{"compound": "non-crystalline InGaZnO4", "system": "O atom (of a hydroxyl; neighbours Zn at 1.98 Å (which has 4 O), In at 2.32 Å (6 O), In at 2.37 Å (7 O); H at 0.990 Å; 0.99 Å from the defect) at interstitial H (charge -1; as a hydroxyl; nearest metals In at 2.6 Å, Zn at 2.6 Å, Ga at 2.7 Å, In at 2.7 Å and In at 2.7 Å)", "method": "LAK ΔSCF on r2SCAN geometries", "remark": "a learned potential made the glass; metals trap two of the electrons, and in HSE06 such forms are almost never as stable as charge +1; without the cell's charged background, about 0.2 eV higher per unit of positive charge", "O 1s core-level binding energy shift relative to the O average in the defect-free film [eV]": 0.07}